crystal; symmetry; functional; formation energy [eV atom⁻¹]
Fe2AlV3O12; #63; r2SCAN+U; -2.30
Na10YSb9Te20; #15; r2SCAN+rVV10; -0.63
TiV5W3Ag; #51; r2SCAN meta-GGA; -0.04
Co3SeS4; #160; r2SCAN meta-GGA; -0.39
Co15Pt5Cu3Ge; #164; r2SCAN meta-GGA; -0.08
La16Ga8AsN23; #3; r2SCAN+rVV10; -1.28
BiRhO3; #63; r2SCAN meta-GGA; -1.10
AgCr2Se4; #166; r2SCAN meta-GGA; -0.61
HoNi4In; #186; r2SCAN meta-GGA; -0.38
Ca3BiBO3; #194; r2SCAN meta-GGA; -2.37
Li2GaRhTi2O8; #19; r2SCAN meta-GGA; -2.48
Cs4HfIn4SiP8; #23; GGA-PBEsol; -0.44
Cu3MgO4; #84; r2SCAN+U; -1.28
KIrGe; #129; r2SCAN meta-GGA; -0.38
K2NaY5Bi4Se2; R-3m; r2SCAN+rVV10; -1.21
Zr6CuAu2; #139; r2SCAN meta-GGA; -0.34
Sr2Bi3FeO12; #2; r2SCAN meta-GGA; -1.49
Bi12In19IrO48; R-3; r2SCANh; -1.49
Ho2Sn2O7 (holmium tin oxide); #227; r2SCAN+rVV10; -2.95
ZnTe2; #113; r2SCAN+rVV10; -0.29
Cs2ZnTe2; #72; r2SCAN meta-GGA; -1.09
Cs2InO2; Ibam; r2SCAN+rVV10; -1.23
Zn3(BO3)2 (trizinc diborate); #2; HSE06 hybrid DFT; -2.02
Mg4PoSe3; #166; r2SCAN meta-GGA; -1.23